First-principles data

Compound; System; Functional; Average interfacial Al-C bond length (added atoms to substrate) [Å]; Average interfacial Li-C bond length (added atoms to substrate) [Å]
(111) surface of Al3Li in the L1_2 structure after adsorption of one C atom per simulation cell; in-plane cell area 111 Å²; r2SCAN; 1.91; 2.44